When the band of the skeletal bend at C bonded to three Ir and O (mixed with the antisymmetric Ir-C stretch of C bonded to three Ir and O; skeletal bend at Ir bonded to C and 9 Ir; one mode per cell) at the reacting site after the step CoCp(CO)2 → Co(C5H5)(CO)* + CO* on adsorbate-free Ir(111) (1.0 nm² cell) is calculated with r2SCAN+rVV10 (remark: such values missed their lab check in r2SCAN+rVV10; the product may have lower forms), the vibrational frequency in the harmonic approximation is 326 cm-1 and the harmonic frequency with H replaced by D is 326 cm-1.
When the band of the symmetric Hf-N stretch of NH2 bonded to Hf (one mode per cell) at the reacting site after the step N-Hf(NH2)(NEtMe)2* + NH3 → N-Hf(NH2)2(NEtMe)* + HNEtMe (earlier: Hf(NEtMe)4 binds at N-H and loses NEtMe as HNEtMe, then NH3 replaces the grafted group's NEtMe with NH2, releasing HNEtMe) on β-Si3N4(0001) functionalized with NH2 at 6.0/nm² and NH at 6.0/nm² (1.5 nm² cell) is calculated with DFT-PBEsol (remark: such values missed their lab check in r2SCAN+rVV10; the product may have lower forms; less sure, as it couples to atoms that were held), the vibrational frequency in the harmonic approximation is 586 cm-1.
We ran r2SCAN+rVV10 on the band of the torsion of CH3 bonded to N (mixed with the skeletal bend at Hf bonded to Ge and three N; 3 modes per cell) at the reacting site after the step Ge-H* + Hf(NMe2)4 → Ge-Hf(NMe2)3* + HNMe2 on Ge(100)-(2×1)-H phase with all dimers doubly occupied as H–Ge–Ge–H (1.3 nm² cell) (remark: the product may have lower forms) and found that its harmonic frequency (E ⊥ surface) is 321 cm-1 and its infrared absorption wavenumber (harmonic approx., in-plane field) is 315 cm-1.
We ran rev-vdW-DF2 on the band of the antisymmetric Si-C stretch of CH3 bonded to Si (mixed with the rock of CH3 bonded to Si; motion of the slab's own bonds; 2 modes per cell) at the reacting site after the step O-H* + SiMe3Cl → O-SiMe3* + HCl on amorphous SiO2 surface with 4.1 OH groups per nm² (1.5 nm² cell) (remark: such values missed their lab check in r2SCAN+rVV10; one small patch, and a learned potential made the glass; the product may have lower forms; less sure, as it couples to atoms that were held) and found that its intensity-weighted centroid of the harmonic frequencies is 671 cm-1.
We ran r2SCAN+rVV10 on the band of the symmetric Mo-N stretch of NH bonded to two Mo and N (mixed with the skeletal bend at NH bonded to two Mo and N; one mode per cell) at the reacting site after the step N2H4 → NHNH2* + H* (N2H4 dissociates at a bond to H) on O-covered Mo(110) (2×1, 0.5 ML, threefold hollows) (1.1 nm² cell) (remark: such values missed their lab check in r2SCAN+rVV10; the product may have lower forms) and found that its vibrational frequency in the harmonic approximation is 533 cm-1 and its harmonic frequency with H replaced by D is 498 cm-1.
When the band of the umbrella of CH3 bonded to C (one mode per cell) at the reacting site after the step Si-H* + Ru(EtCp)(dmpd) → Si-Ru(EtCp)* + Hdmpd (dmpd = 2,4-dimethylpentadienyl) on Si(100)-(2×1)-H phase with all dimers doubly occupied as H–Si–Si–H (1.2 nm² cell) is calculated with rev-vdW-DF2 (remark: the product may have lower forms), the vibrational frequency in the harmonic approximation is 1356 cm-1.
When P incorporated on the Ge sublattice (P_Ge) in α-quartz GeO2 (#152) (charge +1, C2 symmetry, local vibrational mode: the highest of 9) is calculated with HSE06 at r2SCAN's lattice (remark: its lab check passed, but had no case like this), the vibrational frequency in the harmonic approximation is 1116 cm-1.
When B on Si's site next to interstitial O in 4H-SiC (P63mc) (4H polytype, charge -1, Cs symmetry, local vibrational mode: the highest of 5, shared by the defect's O and B) is calculated with PBEsol at r2SCAN's lattice, the vibrational frequency in the harmonic approximation is 1213 cm-1.
We ran PBEsol at r2SCAN's lattice on a missing O atom paired with interstitial H (V_O–H_i) in cubic Sc2O3 (#206) (charge 0, C1 symmetry, local vibrational mode: the 2nd highest of 2) (remark: the H fills the vacancy) and found that its vibrational frequency in the harmonic approximation is 965 cm-1.
We ran rev-vdW-DF2 on the band of the rock of CH3 bonded to Al (mixed with the rock of CH3 bonded to Al and Ru; Al-C stretch of CH3 bonded to Al; the higher in wavenumber of 2 such; one mode per cell) at the reacting site after the step AlMe3 → AlMe2* + Me* on Ru(0001), with a quarter layer of O in hcp hollows (2×2) (1.0 nm² cell) (remark: such values missed their lab check in r2SCAN+rVV10; the product may have lower forms) and found that its vibrational frequency in the harmonic approximation is 686 cm-1.
When the band of the O-H stretch of OH bonded to Al and In (one mode per cell) at the reacting site after the step O-H* + O-AlCl2* → (O)2AlCl* + HCl (earlier: AlCl3 monomer binds at O-H and loses Cl as HCl) on amorphous InGaZnO4 surface with 6.9 OH groups per nm² (1.2 nm² cell) is calculated with r2SCAN+rVV10 (remark: such values missed their lab check in r2SCAN+rVV10; one small patch, and a learned potential made the glass; other bonds also changed, which the equation doesn't show; the product may have lower forms), the vibrational frequency in the harmonic approximation is 3836 cm-1, the ν_anh (Morse estimate) is 3650 cm-1 and the harmonic frequency with H replaced by D is 2793 cm-1.
When the band of the bend of OH bonded to three Hf (mixed with the bend of OH bonded to two Hf; the lower in wavenumber of 2 such; one mode per cell) at the reacting site before the step O-H* + O-HfCl3* → (O)2HfCl2* + HCl (earlier: HfCl4 binds at O-H and loses Cl as HCl; one surface proton had also moved) on hydroxylated m-HfO2(001) with 7.6 bridging OH/nm² (1.1 nm² cell) is calculated with rev-vdW-DF2 (remark: such values missed their lab check in r2SCAN+rVV10; less sure, as it couples to atoms that were held), the vibrational frequency in the harmonic approximation is 594 cm-1.